{"formula": "L12 Mn3Ge", "xc": "r2SCAN", "average linear thermal expansion coefficient at 100 K [×10⁻⁶ K⁻¹]": 12.1, "average linear thermal expansion coefficient at 200 K [×10⁻⁶ K⁻¹]": 18.2, "average linear thermal expansion coefficient at 300 K [×10⁻⁶ K⁻¹]": 19.9, "average linear thermal expansion coefficient at 400 K [×10⁻⁶ K⁻¹]": 21.0, "average linear thermal expansion coefficient at 500 K [×10⁻⁶ K⁻¹]": 21.0, "average linear thermal expansion coefficient at 700 K [×10⁻⁶ K⁻¹]": 22.0}